1. Cu4Zn2SnGeSe8 (Amm2): MACE-MPA-0 (machine-learned potential) formation enthalpy -0.38 eV per atom
2. Co2 Ga3 La3 (C2/m): rMS-RPBEl (remark: doubtful: it includes the strain energy of another functional's geometry) formation enthalpy -0.49 eV per atom